DFT results

V₃Fe₅H (P4/mmm, No. 123) | r²SCAN | rms Fermi velocity: 3.01 10⁵ m/s | difference in squared plasma frequency (majority spin minus minority spin): -0.4 eV²